DFT results

According to DFT-HSE06, TaMo$_{2}$WN$_{4}$ (Amm2) has a mean density of states in a window of roughly ±0.4 eV centred on E$_{F}$ of 0.311 states/eV per atom, a G$_{VRH}$ of 203.9 GPa, a Hill-averaged Young's modulus of 520.5 GPa, a maximum zone-centre vibrational frequency of the computational cell of 643.3 cm⁻¹, a mixing energy relative to Mo$_{3}$WN$_{4}$ and Ta$_{3}$WN$_{4}$ in the P$\bar{6}$m2 structure of -11.00 meV/atom and a Poisson's ratio from the Hill-averaged bulk and shear moduli of 0.277.

According to rVV10, ZrSn$_{3}$Te$_{7}$Se (Pm) has a volumetric mass density of 6.023 g/cm³, a ⟨d$_{NN}$⟩ of 2.936 angstrom, an a of 5.983 angstrom, a lattice parameter b of 8.706 angstrom, a unit-cell parameter c of 7.538 angstrom and a conventional-cell β of 94.66 degrees.

According to r2SCAN+rVV10, TiCo2Ge (I4/mmm) has an atomic volume of 12.1 A^3/atom.

At the DFT-r2SCAN level, BeMg$_{3}$Te$_{3}$S (Cm) shows a lowest optical-branch frequency at the BZ center (negative for an imaginary mode) of 71.76 cm⁻¹, an average ε$_{∞}$ of 5.238 and a mean long-wavelength refractive index of 2.289.

At the WC level, WTiRh6 (P-6m2) shows a calculated bandgap of 0.00 eV.

At the Stillinger-Weber (force field) level, Hg$_{3}$ZnSe$_{3}$Te (Pm) shows a G$_{VRH}$ of 20.27 GPa, a Hill-averaged Young's modulus of 53.96 GPa, a Poisson's ratio from the Hill-averaged bulk and shear moduli of 0.331, a polycrystalline longitudinal sound velocity of 3.249 km s⁻¹, an isotropic aggregate V$_{S}$ of 1.632 km s⁻¹ and a Debye characteristic temperature from elastic data of 179.2 K.

At the HSE06+BSE level, SrSnF6 (R-3m) shows a lowest direct exciton binding energy of 1.877 eV, an energy of the first bright exciton of 6.099 eV and a real part of the complex refractive index at 589 nm with excitonic effects of 1.556.

At the DFT-PBEsol level, Co$_{4}$AlIn$_{2}$Ge (Pmmm) shows a formation enthalpy of -0.06 eV per atom.

At the optB88-vdW level, Ag2CuAuSb2 (P-4m2) shows a mean density of states in a window of roughly ±0.4 eV centred on E$_{F}$ of 0.320 states/eV per atom and a mixing energy relative to AgCuSb and AgAuSb in the P4/nmm structure of 6.579 meV/atom.

At the DFT-PBEsol level, Mg$_{2}$CdO$_{3}$ (Cmcm) shows an atomic volume of 10.8 A^3/atom.

According to SevenNet-0 (machine-learned potential), Hg3S2Se (R3m) has a formation enthalpy of -0.15 eV per atom.

At the DFT-PBEsol level, TaNbMo$_{2}$ (P4/mmm) shows an atomic volume of 16.3 A^3/atom.